formula & space group & functional & D(EF) [per eV per atom] \\
\hline
Pd3ScSn & Cmcm & r2SCAN & 0.42 \\